Compound	Space group	Case	Method	Result
rocksalt ScAs	Fm-3m	-	DFT (r2SCAN)	DOS near EF (about ±0.2 eV) 0.108 states/eV per atom; direction-averaged Drude plasma frequency 2.598 eV; orientation-averaged ρλ product 52.50 10⁻¹⁶ Ω m²
cubic HfPt2Sn	Fm-3m	-	MS2	DOS near EF (about ±0.2 eV) 0.491 states/eV per atom; average Fermi velocity 6.411 10⁵ m/s
hcp Y	P63/mmc	-	DFT-PBE	DOS near EF (about ±0.2 eV) 1.995 states/eV per atom; average Fermi velocity 2.558 10⁵ m/s
tr3-CaSi2	-	uniaxial strain ε = +1.2% along [1-100]	DFT-PBE	DOS near EF (about ±0.2 eV) 0.234 states/eV per atom; average Fermi velocity 4.054 10⁵ m/s; direction-averaged Drude plasma frequency 2.464 eV; orientation-averaged ρλ product 39.09 10⁻¹⁶ Ω m²